Calculated properties

Within r2SCAN+rVV10, a rearranged form of amorphous Si3N4 with F and NH, after replacing 0.9 N per nm² by 3 F each (A = 1.16 nm² per surface cell) (remark: one patch of a glass that a learned potential made) is found to have a N_broken (back bonds, per cell) of 0.0. Within r2SCAN+rVV10//rev-vdW-DF2, CH3CH2CH3 adsorbed on Al-terminated θ-CuAl2(001) (remark: the same calculation in rev-vdW-DF2 missed its lab check on binding energies) is found to have a harmonic free energy of adsorption at 10 Pa and 200 °C of 0.79 eV, a harmonic free energy of adsorption at 10 Pa and 300 °C of 1.00 eV and a harmonic free energy of adsorption at 10 Pa and 400 °C of 1.21 eV. One H2 molecule in amorphous sp² network of BN was studied in transition-state theory on r2SCAN+rVV10 (remark: not checked against measurements; the glass is a bond-switching model; for the intact gas, which may also react with the glass; uncertain by an order of magnitude or more; a real film may be far more permeable; in some cells the gas reacts beyond the saddle), where its decadic logarithm of the gas permeability coefficient in mol/(m s Pa), low-concentration limit, 25 °C, median of 5 model cells equals -38.1, its decadic logarithm of the gas permeability coefficient in mol/(m s Pa), low-concentration limit, 200 °C, median of 5 model cells equals -29.0 and its decadic logarithm of the gas permeability coefficient in mol/(m s Pa), low-concentration limit, 400 °C, median of 5 model cells equals -24.3. Within HSE06 on r2SCAN+rVV10 geometries, In-substituted AlN in the layered hexagonal phase, kept flat, with In at 33.3% cation-site occupancy (in-plane cell vectors of the wurtzite phase's (0001) plane scaled by +2% biaxial strain, one special quasi-random Al₃₂In₁₆N₄₈ cell) (remark: not checked against measurements) is found to have a highest occupied level with respect to that of the wurtzite film, using the anions for alignment of 0.66 eV and a conduction band minimum relative to that of the wurtzite film, aligned at the anions of 0.44 eV. Within RPBE//rev-vdW-DF2, the NBN adsorbate on Ir(211) (remark: the same calculation in rev-vdW-DF2 missed its lab check) is found to have a formation energy referenced to gas-phase NH₃, BH₃ and H₂ of 0.32 eV. gaseous GaH2Et (name: ethyldihydridogallium) was studied in binary-encounter-Bethe (BEB) theory on Hartree-Fock orbitals with an ωB97M-V threshold (remark: not checked against measurements), where its total electron ionization cross section at 10 eV equals 0.0302 Å², its total electron ionization cross section at 12 eV equals 0.404 Å², its total electron ionization cross section at 15 eV equals 1.37 Å², its total electron ionization cross section at 20 eV equals 3.58 Å², its total electron ionization cross section at 30 eV equals 6.62 Å² and its total electron ionization cross section at 50 eV equals 9.05 Å². Within transition-state theory on optB88-vdW//r2SCAN+rVV10 (no better than guessing on published processes), the initial uptake of tricarbonyl(trimethylenemethane)ruthenium after the inhibitor 1,2,4-triazole (100 Pa; a full layer wherever it stays) on bare Ru(0001) versus methylated amorphous SiO₂ (a model of SiOCH), with 2.8 Si-CH₃ and 1.4 OH per nm² (precursor partial pressure 10 Pa) (remark: r2SCAN+rVV10 missed its lab check on sticking probabilities; first steps on ideal surfaces, not a film's selectivity; one patch of a glass that a learned potential made; the slab may have a lower form; this approach missed its lab check on selectivity; uptake on Ru(0001) may be too high; uptake on SiOCH may be too low) is found to have a base-10 logarithm of the uptake rate on Ru(0001) relative to SiOCH at 150 °C of 0.0. gaseous SiF4(py) (name: tetrafluoro(pyridine)silicon) was studied in r2SCAN-D4//ωB97X-D3(BJ) (remark: not checked against measurements), where its ionization energy without geometry relaxation equals 10.45 eV, its adiabatic ionisation energy (cation relaxes to weakly associated fragments) equals 9.10 eV, its vertical electron affinity equals 0.38 eV, its adiabatic electron affinity EA_ad equals 1.07 eV and its anion vertical detachment energy equals 1.81 eV. the gas-phase reaction Se(NEtMe)2 + H2O → Se(NEtMe)(OH) + HNEtMe was studied in transition-state theory on ωB97M-V//PBE0-D3(BJ) (remark: not checked against measurements; the barrier from the reactants' complex may be much higher), where its lg(k′/s⁻¹) at 200 °C and 100 Pa coreactant partial pressure, pseudo-first-order equals -11.9, its lg(k′/s⁻¹) at 300 °C and 100 Pa coreactant partial pressure, pseudo-first-order equals -9.5 and its lg(k′/s⁻¹) at 400 °C and 100 Pa coreactant partial pressure, pseudo-first-order equals -7.7. the bond scission of adsorbed CH₃CH₂C(O)CHCHCHCHCH that gives CH₃CH₂C(O)CHCHCCHCH* and H* on molybdenum (110) was studied in optB88-vdW//rev-vdW-DF2 (remark: the same calculation in rev-vdW-DF2 missed its lab check), where its Ea from the adsorbed reactant equals 0.43 eV. Within ωB97M-V//r2SCAN+rVV10, tetrakis(dimethylamido)titanium adsorbed on amorphous HfO2 with 6.7 OH per nm² (1.19 nm² cell) (remark: not checked against measurements; includes a rearrangement of the surface; one patch of a glass that a learned potential made) is found to have a molecular adsorption energy (negative if bound) of -1.70 eV. Within r2SCAN, an O atom (bonded to 3 In and 1 Zn; to 2 In and 1 Zn without the defect; 3.71 Å from the defect) at an O vacancy holding one H (charge -1; as H on metal; the missing O was bonded to 2 In, 1 Ga and 1 Zn; nearest metals Zn at 1.8 Å, In at 1.8 Å, Zn at 2.5 Å, In at 2.7 Å and In at 3.5 Å) in a-InGaZnO (In:Ga:Zn = 4:1:1) (remark: not checked against measurements; a learned potential made the glass; it may ionize in a larger cell; metals trap two of the electrons, and in HSE06 such forms are almost never as stable as charge +1; without the cell's charged background, about 0.2 eV higher per unit of positive charge; with the core hole its sign may differ) is found to have an initial-state oxygen 1s core-electron binding energy minus its mean value in the film without defects of -0.33 eV and an O 1s binding energy shift without final-state effects, relative to the same atom in the absence of the defect of 0.12 eV. the surface dissociation step HCO* + * → CO* + H* on Al/Ni-terminated NiAl(110) was studied in r2SCAN+rVV10//rev-vdW-DF2 (remark: not checked against measurements), where its reaction energy relative to isolated adsorbed species, without coadsorbate interactions equals -0.63 eV. Within RPBE on r2SCAN geometries, an excess Si atom in non-crystalline Ti₄₂C₁₇N₄₁ (geometry-optimized from the largest cavities, site average) (remark: not checked against measurements; a learned potential made the glass) is found to have a solution energy with respect to elemental bulk Si of 0.47 eV. the acidic hydrolysis of Si(OH)₂F-F with H₃O⁺ in aqueous solution (Si–F bond scission) (plus 3 explicit H2O, etchant conc. 1 M, proceeding associatively) was studied in PBE0-D3(BJ)/SMD//B3LYP-D4 (remark: this method missed its lab check; probably too high, as the hydronium must stay beside the bond), where its ΔG‡ at 25 °C (maximum rise in G from the reactants or any prior minimum) equals 88.8 kJ mol⁻¹ and its log10 of the per-bond transition state theory rate in s⁻¹ at 25 °C in 1 M etchant equals -2.8. the Si–N bond-breaking reaction between OH⁻ and a cluster mimicking silicon nitride (Si(OH)₃-N(SiH₃)₂) under aqueous conditions (plus 3 explicit H2O, etchant conc. 1 M, proceeding associatively) was studied in LC-ωPBE-D3(BJ)/SMD//B3LYP-D4 (remark: this method missed its lab check; ωB97M-V's Si-N barriers are far below those from measured etch rates), where its ΔG‡ at 25 °C (maximum rise in G from the reactants or any prior minimum) equals 78.5 kJ mol⁻¹ and its log10 of the per-bond transition state theory rate in s⁻¹ at 25 °C in 1 M etchant equals -1.0.